According to HSE06, the (11-20) surface of Hf2ZnC (R-3m) (9.7 Å film) has a work function φ of 3.25 eV. At the HSEsol level, AlAu2Ti5(100) surface (I4/mmm) (slab thickness = 4.0 Å) shows a work function φ of 3.90 eV. According to rev-vdW-DF2, a two-dimensional structure of HfSTe5Zr2 (Cm) (1 monolayer) has a work function φ of 5.07 eV. According to PBEsol, In4Rh(001) surface (P4/mmm) (slab thickness = 6.0 Å) has a work function φ of 4.16 eV. At the PBEsol level, the (110) surface of Pd3In2Sb (Cmcm) (12.2 Å film) shows a work function φ of 4.48 eV. According to PBEsol, CoMoNb2(110) surface (Fm-3m) (slab thickness = 6.6 Å) has a work function φ of 4.61 eV. At the HSE06 level, IrRh2(001) surface (I41/amd) (slab thickness = 5.7 Å) shows a work function φ of 5.08 eV. According to PBEsol+SOC, Mn2P2Zr(100) surface (I4/mmm) (slab thickness = 3.8 Å) has a work function φ of 4.68 eV. According to r2SCAN, the (001) surface of orthorhombic NiGe (Pnma) (8.6 Å film) has a work function φ of 4.61 eV. At the HSE06 level, AgGaSc(10-10) surface (P-62m) (slab thickness = 6.4 Å) shows a work function φ of 3.94 eV. At the SOGGA level, MoNb5Ti2(100) surface (I4/mmm) (slab thickness = 6.8 Å) shows a work function φ of 4.63 eV. At the HSE06 level, Cu4Pd5(110) surface (I4/mmm) (slab thickness = 22.7 Å) shows a work function φ of 5.00 eV.